Computed values

formula & space group & functional & remark & result \\
\hline
cobalt nickel titanium oxide CoNiTi$_{2}$O$_{6}$ & R3, rhombohedral & r2SCAN meta-GGA & not the ground state & ρ 5.083 g cm⁻³; average nearest-neighbor distance ⟨d$_{NN}$⟩ 1.903 angstrom; unit cell dimension a 5.041 angstrom; lattice constant c 13.78 angstrom; mean interatomic distance between nickel and its 6 nearest neighbouring atoms 2.066 angstrom; mean interatomic distance between cobalt and its 6 nearest neighbouring atoms 2.095 angstrom \\
YSc3HfZrO10 & Cm & r2SCAN meta-GGA & - & ρ 4.837 g cm⁻³; average nearest-neighbor distance ⟨d$_{NN}$⟩ 2.063 angstrom; unit cell dimension a 10.65 angstrom; unit-cell edge length b 3.982 angstrom; lattice constant c 10.58 angstrom; angle between the a and c axes of the conventional cell 90.79 deg \\